crystal, space group, theory, result
BaAgVO4, P-3m1, r²SCAN+U, density ρ 5.41 g cm⁻³; E_hull (compound itself excluded from the hull) 139 meV per atom
GdBiThO2, I4mm, DFT (r2SCAN), density ρ 10.11 g cm⁻³; E_hull (compound itself excluded from the hull) 34 meV per atom; cohesive energy of the solid 6.50 eV/atom